- ruthenium metal (Fm-3m), relaxed [100] tensile loading at a fixed hydrostatic pressure of 8 GPa, with the pressurized crystal as the stress and strain reference: DFT-r2SCAN (remark: past the first instability in r2SCAN) spacing of the Ru-Ru neighbours stretched most by the load at 10% strain in tension 2.758 Å, spacing of the Ru-Ru neighbours stretched most by the load at 12.5% strain in tension 2.787 Å, spacing of the Ru-Ru neighbours stretched most by the load at 15% strain in tension 2.818 Å, spacing of the Ru-Ru neighbours stretched most by the load at 17.5% strain in tension 2.848 Å, spacing of the Ru-Ru neighbours stretched most by the load at 20% strain in tension 2.879 Å, spacing of the Ru-Ru neighbours stretched most by the load at 22.5% strain in tension 2.910 Å